We ran rev-vdW-DF2 on an ordered monolayer of the phosphonic acid C6H6F9O3P (R-PO(OH)2 → RPO3H* + H*, R = 1H,1H,2H,2H-perfluorohexyl, H* on a surface anion) on bare monoclinic ZrO2(-111) (remark: not checked against measurements; a small difference, which magnifies errors; at one density or more, protons moved, so the layer isn't quite the equation's product) and found that its incremental reaction energy per added molecule (2.25 → 3.38 nm⁻², negative if exothermic) is -2.5 eV.
We ran rev-vdW-DF2 on an ordered monolayer of the phosphonic acid C11H25O4P (R-PO(OH)2 → RPO3H* + ½ H2, R = 11-hydroxyundecyl) on clean Ta(110) (remark: not checked against measurements; a small difference, which magnifies errors) and found that its incremental reaction energy per added molecule (3.72 → 4.35 nm⁻², negative if exothermic) is -4.3 eV and its incremental reaction energy per added molecule (4.35 → 5.21 nm⁻², negative if exothermic) is -3.1 eV.
When an ordered monolayer of the thiol C12H23F3S (R-SH → RS* + ½ H2, R = 12,12,12-trifluorododecyl) on clean Al(111) is calculated with BEEF-vdW on rev-vdW-DF2 geometries (remark: not checked against measurements; a thicker slab binds a little more weakly; a small difference, which magnifies errors), the incremental reaction energy per added molecule (3.63 → 4.15 nm⁻², negative if exothermic) is -1.2 eV and the incremental reaction energy per added molecule (4.15 → 4.84 nm⁻², negative if exothermic) is 0.0 eV.
We ran r²SCAN+rVV10 on rev-vdW-DF2 geometries on an ordered monolayer of the alcohol C8H18O (R-OH → RO* + H*, R = octyl, H* on a surface anion) on bare hexagonal La2O3(0001) (remark: not checked against measurements; a small difference, which magnifies errors; at one density or more, includes a rearrangement of the surface) and found that its incremental reaction energy per added molecule (2.99 → 3.74 nm⁻², negative if exothermic) is -2.5 eV and its incremental reaction energy per added molecule (3.74 → 4.99 nm⁻², negative if exothermic) is -1.5 eV.
We ran BEEF-vdW on rev-vdW-DF2 geometries on an ordered monolayer of the thiol C12H26S (R-SH → RS* + ½ H2, R = dodecyl) on clean Co(0001) (remark: not checked against measurements; a small difference, which magnifies errors) and found that its incremental reaction energy per added molecule (3.81 → 4.76 nm⁻², negative if exothermic) is -1.7 eV and its incremental reaction energy per added molecule (4.76 → 5.44 nm⁻², negative if exothermic) is -2.4 eV.
We ran BEEF-vdW on rev-vdW-DF2 geometries on an ordered monolayer of the sulfonic acid C4H10O3S (R-SO3H → RSO3* + ½ H2, R = butyl) on clean Rh(111) (remark: not checked against measurements; a small difference, which magnifies errors) and found that its incremental reaction energy per added molecule (3.22 → 4.02 nm⁻², negative if exothermic) is -1.1 eV and its incremental reaction energy per added molecule (4.02 → 4.60 nm⁻², negative if exothermic) is -0.2 eV.
When an ordered monolayer of the carboxylic acid C7H5F9O2 (R-COOH → RCOO* + H*, R = 1H,1H,2H,2H-perfluorohexyl, H* on a surface anion) on clean rutile TiO2 (110) surface is calculated with optB88-vdW on rev-vdW-DF2 geometries (remark: not checked against measurements; sensitive to the slab's thickness; a small difference, which magnifies errors), the incremental reaction energy per added molecule (2.09 → 2.61 nm⁻², negative if exothermic) is -2.5 eV.
We ran optB88-vdW on rev-vdW-DF2 geometries on an ordered monolayer of the thiol C11H24S (R-SH → RS* + H*, R = undecyl, H* on a surface anion) on bare w-ZnO(10-10) (remark: not checked against measurements; a small difference, which magnifies errors) and found that its incremental reaction energy per added molecule (2.98 → 3.98 nm⁻², negative if exothermic) is -3.0 eV and its incremental reaction energy per added molecule (3.98 → 4.47 nm⁻², negative if exothermic) is -2.2 eV.